{"compound": "Ga5AlSb6", "space_group": "P3m1", "system": "at 4.5 GPa", "method": "r2SCAN meta-GGA", "directionally averaged hole effective mass (harmonic mean) [m0]": 0.115}
{"compound": "O4 Sc1 Ta1", "space_group": "Pc", "system": "at 12 gigapascals", "method": "vdW-DF-C09", "remark": "doubtful", "directionally averaged hole effective mass (harmonic mean) [m0]": 1.348}